{"formula": "Ca2FeTaO6", "sg": "R3, no. 146", "case": "element: Fe", "xc": "r2SCAN, contact part", "B_hf at Fe (Fermi contact term) [T]": 28.0}
{"formula": "BaFe2O4", "sg": "Ama2, no. 40", "case": "element: Fe", "xc": "r2SCAN, contact part", "B_hf at Fe (Fermi contact term) [T]": 28.4}